First-principles data

Q: What does DD-PBE0 on HSE06 geometries give for an Al–Ta defect pair (Al_{Hf}–Ta_{Hf}) in monoclinic hafnium oxide (charge -1, spin 1/2, about C1 symmetry, nucleus: O with 1 Ta at 2.03 Å and 2 Hf at 2.08 to 2.09 Å, 2.03 Å from the atom with the most spin)?
A: The ¹⁷O A_iso is 2.99 MHz, the axial component of the ¹⁷O hyperfine tensor, (A∥ − A_iso)/2 is -4.47 MHz, the CQ(¹⁷O) is 2.56 MHz and the spin-up minus spin-down electron count in the atom's Voronoi cell is 0.047 electrons.

Task: estimate the r²SCAN on HSE06 geometries result for Si on Zr's site next to interstitial O in monoclinic ZrO2 (space group P21/c) (charge +1, spin 1/2, about C1 symmetry, nucleus: O with 1 O at 1.32 Å and 2 Zr at 2.24 to 2.55 Å, 1.32 Å from the atom with the most spin) (remark: in a test radical the isotropic part was over 25% off the all-electron value).
Answer: ¹⁷O A_iso -41.8 MHz and axial component of the ¹⁷O hyperfine tensor, (A∥ − A_iso)/2 -59.4 MHz